First-principles data

Within r2SCAN+rVV10 shifted to the HSE06 gap, C15H22O3 in P1 is found to have a n(0) of 1.67, a high-frequency dielectric constant of 2.78, an index of refraction at 589 nm of 1.70, a long-wavelength Δn of 0.190, a refractive-index anisotropy at 589 nm of 0.215 and a constringence of 31.
Ni2Al2Si in P-3m1, #164 was studied in r2SCAN, where its Drude plasma energy ħΩ_p equals 5.41 eV, its Fermi velocity vF (rms) equals 7.81 ×10⁵ m/s, its electrical resistivity times electron MFP equals 13.7 ×10⁻¹⁶ Ω m², its smallest principal plasma frequency equals 3.73 eV, its largest intraband plasma frequency equals 6.08 eV and its ρλ product along the best axis equals 10.9 ×10⁻¹⁶ Ω m².
V2RhIr in P4/mmm, #123 was studied in r2SCAN, where its principal EFG component Vzz at the V site equals -1.25 ×10²¹ V/m², its V-site field-gradient asymmetry parameter equals 0.86, its size of the V NMR quadrupolar coupling CQ equals 1.57 MHz, its highest nuclear quadrupole resonance frequency of vanadium equals 0.309 MHz, its principal EFG component Vzz at the Rh site equals 5.64 ×10²¹ V/m² and its Rh-site field-gradient asymmetry parameter equals 0.23.
Within r2SCAN, Cu2InSn in Pmm2, #25 is found to have an imaginary part of the interband dielectric function at 0.5 eV of 92, an imaginary part of the interband dielectric function at 0.75 eV of 74, an imaginary part of the interband dielectric function at 1 eV of 61, an imaginary part of the interband dielectric function at 1.25 eV of 45, an imaginary part of the interband dielectric function at 1.5 eV of 26 and an imaginary part of the interband dielectric function at 2 eV of 20.
Within r2SCAN, Sc6AuC4 in Cmcm, #63 is found to have an imaginary part of the interband dielectric function at 0.5 eV of 14, an imaginary part of the interband dielectric function at 0.75 eV of 19, an imaginary part of the interband dielectric function at 1 eV of 23, an imaginary part of the interband dielectric function at 1.25 eV of 19, an imaginary part of the interband dielectric function at 1.5 eV of 16 and an imaginary part of the interband dielectric function at 2 eV of 15.
Within r2SCAN, BaSn2 in Fd-3m, #227 is found to have a DOS(EF) (with SOC) of 0.48 per eV per atom.
Within r2SCAN, Sr3Pd8In in R3m, #160 is found to have an atomic volume of 19.5 Å³/atom.
Within r2SCAN, LaPdCu2Ga2 in Cmmm is found to have an optical dielectric constant (real part, 633 nm) of -5.5 and an imaginary dielectric function ε2(633 nm) of 14.